ωB97X-D3(BJ) predicts that the reactant complex of the gas-phase ligand exchange Sc(Me-amd)Cp2 + AlCl3 → Sc(Me-amd)CpCl + AlCpCl2 (singlet; Me-amd: N,N'-dimethylacetamidinate) has a r_Al–C (bond formed during the reaction) of 4.01 angstrom and a Mayer bond index of the Al-C bond that the reaction creates of 0.00.
ωB97X-D3(BJ) gives the product complex for the gas-phase ligand-exchange reaction Al(CH3)2Cl + SiH2I2 → Al(CH3)ClI + SiH2ICH3 (multiplicity: singlet) a scissile Al–C bond distance of 4.04 angstrom, an Al-C Mayer bond order (bond broken by the reaction) of 0.00, a scissile Si–I bond distance of 3.93 angstrom, a Si-I Mayer bond order (bond broken by the reaction) of 0.03, a r_Al–I (bond formed during the reaction) of 2.49 angstrom and a Mayer bond index of the Al-I bond that the reaction creates of 1.07.
ωB97X-D3(BJ) predicts that the transition state of the gas-phase ligand exchange Ir(EtCp)(CO)2 + AlCl3 → IrCl(CO)2 + Al(EtCp)Cl2 (step 1 of the 2-step singlet mechanism) has a r_Al–C (bond formed during the reaction) of 2.06 angstrom and a Mayer bond index of the Al-C bond that the reaction creates of 0.68.
ωB97X-D3(BJ) gives the gas-phase insertion AlH(CH3)2 + GeH2 → AlH(GeH2CH3)(CH3) an Al–C distance in the product (broken bond) of 3.70 angstrom, an Al–C Mayer bond order in the product (broken bond) of 0.00, a length of the newly formed Al–Ge bond in the product of 2.46 angstrom, a product Mayer bond order for the newly created Al–Ge bond of 0.92, a length of the newly formed Ge–C bond in the product of 1.96 angstrom and a product Mayer bond order for the newly created Ge–C bond of 1.06.
ωB97X-D3(BJ) gives an intermediate of the gas-phase ligand exchange Rh(EtCp)(cod) + Al(CH3)3 → Rh(CH3)(cod) + Al(EtCp)(CH3)2 (singlet, with both the old and the new bonds; cod: 1,5-cyclooctadiene) a r_Al–C (bond formed during the reaction) of 2.15 angstrom and a Mayer bond index of the Al-C bond that the reaction creates of 0.74.